First-principles data

Task: estimate the rev-vdW-DF2 result for an ordered monolayer of the phosphonic acid C10H6F17O3P (R-PO(OH)2 → RPO3H* + H*, R = 1H,1H,2H,2H-perfluorodecyl, H* on a surface anion) on bare tetragonal SrTiO3(001), SrO-ended (1.65 molecules per nm², 1 per cell) (remark: this kind of calculation missed its lab check; such tilts were far too large; protons moved, so the layer isn't quite the equation's product).
Answer: chain tilt angle from the surface normal 74 degrees

Q: What does rev-vdW-DF2 give for an ordered monolayer of the thiol C12H26S (R-SH → RS* + ½ H2, R = dodecyl) on bare (100)-oriented TiC surface (5.36 molecules per nm², 1 per cell) (remark: this kind of calculation missed its lab check; such tilts were far too large)?
A: The chain tilt angle from the surface normal is 23 degrees.